r²SCAN run on H interstitial near the amorphous Al2O3/amorphous InGaZnO4 interface, 6.5 Å from interface 2 in a-InGaZnO4, bonded to 1 O for q = +1 and to 2 Zn for q = -1 (remark: one site in one model; one charge is only metastable; the same calculation in HSE06 missed its lab check) finished: +1/-1 CTL referenced to the VBM of amorphous InGaZnO4 = 2.63 eV
r²SCAN run on near-interfacial (V_O + NH) defect in a-SiO2/a-InGaZnO4 heterostructure model 2, d_int = 1.7 Å (in a-SiO2, from interface #1) (remark: one site in one model; one charge is only metastable; the passivant doesn't stay bonded at the defect; includes a wider rearrangement of the stack; the same calculation in HSE06 missed its lab check) finished: +3/+2 CTL referenced to the VBM of amorphous InGaZnO4 = -0.11 eV